Computed values

Within r²SCAN, the fcc Cu(111) / bcc W(110) junction (listed bottom to top, common cell with 10:8 surface unit cells, peak strain 1.2%, successive crystals' close-packed directions rotated 6°) (remark: this method missed its lab check; an idealized interface) is found to have a work of adhesion (between the lower Cu and the upper W) of 3.81 J/m².

Within RPBE, the bcc Mo(110) / L12 Ni3Si(111) junction (listed bottom to top, common cell with 12:4 surface unit cells, peak strain 2.5%, successive crystals' close-packed directions rotated 7°) (remark: the same calculation in r2SCAN missed its lab check; an idealized interface) is found to have a work of adhesion (between the lower Mo and the upper Ni3Si) of 3.62 J/m².

the hcp Ru(0001) / 4 atomic planes of rock-salt TaN(001) / hcp Ru(0001) junction (listed from the bottom up, matched at 15:10:15 surface cells, strained by up to 1.8%, each crystal's close-packed rows turned from the last one's by 4° then 4°) was studied in RPBE (remark: the same calculation in r2SCAN missed its lab check; an idealized interface), where its work of adhesion (between the TaN and the upper Ru) equals 2.96 J/m².

Within RPBE, the FeB-type TiSi(010) / 4 atomic planes of hcp Ru(0001) / FeB-type TiSi(010) junction (bottom/middle/top, surface cell ratio 3:15:3, ε$_{max}$ = 2.1%, in-plane rotation of close-packed rows between adjacent crystals 8° (lower interface), 8° (upper interface)) (remark: the same calculation in r2SCAN missed its lab check; an idealized interface; a lower structure may exist) is found to have a work of adhesion (between the Ru and the upper TiSi) of 3.62 J/m².

the bcc Mo(110) / one sheet of graphene / hcp Ru(0001) junction (bottom to top, 17:24:18 surface-cell match, max strain 2.6%, close-packed rows of each layer rotated 5° then 29° from the layer below, zigzag rows for the sheet) was studied in r2SCAN+rVV10 (remark: the same calculation in r2SCAN missed its lab check; an idealized interface; a layer is distorted or partly rebuilt), where its work of adhesion (between the lower Mo and the graphene) equals 1.47 J/m² and its work of adhesion (between the graphene and the upper Ru) equals 1.28 J/m².

the bcc Mo(110) / fluorite AuAl2(110) junction (listed from the bottom up, matched at 4:1 surface cells, strained by up to 2.4%, close-packed rows parallel) was studied in RPBE (remark: the same calculation in r2SCAN missed its lab check; an idealized interface), where its work of adhesion (between the lower Mo and the upper AuAl2) equals 3.01 J/m².

the bcc W(110) / D023 Al3Zr(114) junction (listed from the bottom up, matched at 16:2 surface cells, strained by up to 1.6%, each crystal's close-packed rows turned from the last one's by 15°) was studied in GGA-PBEsol (remark: the same calculation in r2SCAN missed its lab check; an idealized interface), where its work of adhesion (between the lower W and the upper Al3Zr) equals 3.94 J/m².

Within r2SCAN+rVV10, Ir(111) under a methylated silica monolayer that faces it with 4 hydroxyl groups per Si8O12 cell (a model of a low-k dielectric) (remark: not checked against measurements; an idealized interface) is found to have a work of adhesion of 0.348 J/m².

the N-terminated rock-salt TaN(111) / MnP-type NiSi(010) junction (listed from the bottom up, matched at 10:3 surface cells, strained by up to 1.7%, each crystal's close-packed rows turned from the last one's by 7°) was studied in r²SCAN (remark: this method missed its lab check; an idealized interface), where its work of adhesion (between the lower TaN and the upper NiSi) equals 1.40 J/m².

Within r²SCAN, the hcp Ru(0001) / 4 atomic planes of CsCl-type RuAl(110) / hcp Ru(0001) junction (bottom-up layer order, 15:8:15 surface-cell ratio, up to 2.6% applied strain, close-packed rows parallel) (remark: this method missed its lab check; an idealized interface; it has moments that may be an artifact) is found to have a work of adhesion (between the RuAl and the upper Ru) of 4.67 J/m².

Within r²SCAN, the Al-terminated θ-CuAl2(110) / MnP-type NiSi(010) junction (listed from the bottom up, matched at 4:3 surface cells, strained by up to 2.5%, each crystal's close-packed rows turned from the last one's by 13°) (remark: this method missed its lab check; an idealized interface) is found to have a work of adhesion (between the lower CuAl2 and the upper NiSi) of 2.31 J/m².

Within r²SCAN, the all-bcc Mo(110)/Ta(110)/Mo(110) junction with 2 atomic layers of Ta (stack given from the bottom up, maximum strain 3.1%, parallel close-packed rows) (remark: this method missed its lab check; an idealized interface) is found to have a work of adhesion (between the Ta and the upper Mo) of 6.01 J/m².

Within r²SCAN, the hcp Ti(0001) / C54 TiSi2(001) junction (stacking order from bottom to top, 19:7 coincidence of surface cells, maximum strain 0.9%, 11° twist between close-packed rows of successive crystals, axes chosen so that a < b < c) (remark: this method missed its lab check; an idealized interface) is found to have a work of adhesion (between the lower Ti and the upper TiSi2) of 3.74 J/m².

Within RPBE, the hcp Ru(0001) / D022 Al3Ta(112) junction (listed bottom to top, common cell with 13:3 surface unit cells, peak strain 2%, successive crystals' close-packed directions rotated 21°) (remark: the same calculation in r2SCAN missed its lab check; an idealized interface) is found to have a work of adhesion (between the lower Ru and the upper Al3Ta) of 3.52 J/m².

the C49 ZrSi2(001) / 4 atomic planes of hcp Ru(0001) / C49 ZrSi2(001) junction (bottom/middle/top, surface cell ratio 4:17:4, ε$_{max}$ = 2.5%, in-plane rotation of close-packed rows between adjacent crystals 10° (lower interface), 10° (upper interface)) was studied in GGA-PBEsol (remark: the same calculation in r2SCAN missed its lab check; an idealized interface), where its work of adhesion (between the Ru and the upper ZrSi2) equals 3.86 J/m².

Within r²SCAN, the Ta-terminated rock-salt TaN(111) / Al-terminated θ-CuAl2(110) junction (listed bottom to top, common cell with 7:3 surface unit cells, peak strain 1.6%, successive crystals' close-packed directions rotated 17°) (remark: this method missed its lab check; an idealized interface; a lower structure may exist) is found to have a work of adhesion (between the lower TaN and the upper CuAl2) of 3.50 J/m².